{"formula": "the aqueous cleavage of the Si-O bond of Si(OH)2F-OSiH3 (a cluster model of SiO2) by acid hydrolysis with H3O⁺", "case": "1 further explicit water, etchant at 1 mol/L, associative path", "xc": "PBE0-D3(BJ)/SMD//B3LYP-D4", "remark": "this method missed its lab check; a structure keeps a stray imaginary mode; with so few waters the separated reactants lie too high, so the etchant seems too reactive", "ΔG(separated reactants → TS2) for Si–O bond cleavage with transfer of hydrogen at 25 °C [kJ mol⁻¹]": 84.8}
{"formula": "the gas-phase dissociative ionization e⁻ + NHCl → NH + Cl⁺ + 2 e⁻", "xc": "B2GP-PLYP-D3(BJ)//ωB97X-D3(BJ)", "remark": "not checked against measurements", "minimum energy thermochemically required for the reaction at 0 K [eV]": 15.41}
{"formula": "the reaction WOCl4* + H* → WOCl3* + HCl* on W(110)", "xc": "rev-vdW-DF2", "remark": "this method puts whole depositions too far uphill", "reaction energy for separately adsorbed reactants and products [eV]": 1.15}
{"formula": "In at the Σ17 (410)[001] symmetric tilt grain boundary in fcc Cu", "case": "substituting for Cu 1.1 Å from the boundary plane, one solute atom per 0.79 nm²", "xc": "r2SCAN", "remark": "this method missed its lab check", "impurity segregation energy with respect to the substitutional position in bulk Cu (negative = attractive) [eV]": -0.30}
{"formula": "thermal ALD of Ru on Ru(0001) from RuCp2, then NH3", "case": "doses: 10 Pa for 2 s then 100 Pa for 10 s, with 5 s purges", "xc": "a mean-field microkinetic model on RPBE//rev-vdW-DF2 (worse than guessing on published processes)", "remark": "this model missed its lab check; the model has no sink for the precursor's carbon, so any that stays limits growth; no growth of Ru; that may be false, as this functional puts deposition too far uphill", "net Ru atom uptake per ALD cycle at 100 °C [atoms/nm²]": 0.00, "net Ru atom uptake per ALD cycle at 200 °C [atoms/nm²]": 0.00, "net Ru atom uptake per ALD cycle at 300 °C [atoms/nm²]": 0.00, "net Ru atom uptake per ALD cycle at 400 °C [atoms/nm²]": 0.00}
{"formula": "polar orthorhombic ZrO2 with Ge substituting for 6.25% of the cations", "case": "(001)-oriented film at +1% epitaxial strain, biaxial, one Zr30Ge2O64 special quasirandom structure, uniform switching in which polar layers become spacers and vice versa", "xc": "HSE06 on r2SCAN+rVV10 geometries", "computed E_gap (at the transition state) [eV]": 5.71}
{"formula": "fcc Cu(111)/NaCl-type TiN(001) (2 atomic layers)/fcc Cu(111) stack", "case": "bottom layer first, near-coincidence cell with 5, 3 and 5 surface unit cells, strain no more than 2.3%, twist angles between neighbouring crystals' close-packed directions θ1 = 14°, θ2 = 14°, parallel lead orientations (no twin)", "xc": "r2SCAN", "remark": "an idealized interface", "Bader charge transfer per unit area, bottom Cu (positive when this Cu donates electrons) [e/nm²]": -1.2, "net sheet charge density of the TiN (Bader partitioning) [e/nm²]": 2.5, "net Bader charge of the upper Cu normalised to interface area [e/nm²]": -1.2}
{"formula": "the reactant complex of the gas-phase reaction HF + Si(NH2)4 → NH3 + SiF(NH2)3", "case": "singlet; second reactant: a molecular model of an amino group; surface modeled: silicon nitride", "xc": "r2SCAN-D4//ωB97X-D3(BJ)", "remark": "not checked against measurements", "ΔH_298 with respect to the isolated reactants [kJ mol⁻¹]": -56.4}
{"formula": "dehydrated amorphous SiO2 with strained, exposed Si sites and 1.4 free OH/nm²", "case": "O atom (bonded to Mo) of intact adsorbed MoOCl4, surface coverage 0.69 nm⁻²", "xc": "r2SCAN ΔSCF on r2SCAN+rVV10 geometries", "remark": "not checked against measurements; one small patch, and a learned potential made the glass; the surface is metastable, as it has a lower form; at best metastable, as a reacted form is lower", "O 1s binding-energy shift excluding final-state relaxation, relative to O bound to Mo in gaseous MoOCl4 [eV]": 0.39}
{"formula": "gas-phase reaction SiCl3(Me-amd) → SiCl2(Me-amd) + Cl", "case": "Me-amd: N,N'-dimethylacetamidinato", "xc": "a collision-limit estimate on ωB97M-V//PBE0-D3(BJ)", "remark": "not checked against measurements", "log10 of an upper bound on the high-pressure rate constant in s⁻¹ at 200 °C": -32.7, "log10 of an upper bound on the high-pressure rate constant in s⁻¹ at 300 °C": -23.9, "log10 of an upper bound on the high-pressure rate constant in s⁻¹ at 400 °C": -17.8}
{"formula": "pristine Rh(111)", "case": "surface Rh atom (bonded to 9 Rh, and to Al of the adsorbate; level with the adsorbate-free surface's top heavy atom) beside reacted AlMe2Cl (split into CH3AlCl (on Rh) and CH3 (on Rh)), surface coverage 1.01 nm⁻²", "xc": "r2SCAN ΔSCF on r2SCAN+rVV10 geometries", "remark": "its lab check passed, but had no case like this; other products may be lower", "binding energy of the Rh 3d5/2 photoemission line (zero at the Fermi level, calibrated using one measured line) [eV]": 306.88, "Rh 3d5/2 binding energy shift relative to the substrate peak [eV]": -0.34, "initial-state component of the Rh 3d5/2 binding energy shift with respect to the substrate line [eV]": -0.53, "final-state contribution to the Rh 3d5/2 core-level shift relative to the substrate peak [eV]": 0.19}
{"formula": "decomposition PF* → F* + P* on the Si-terminated RhSi(011) slab (MnP prototype, axes b < a < c)", "xc": "r2SCAN+rVV10//rev-vdW-DF2", "remark": "the same calculation in rev-vdW-DF2 missed its lab check", "transition-state energy relative to the adsorbed reactant [eV]": 0.48}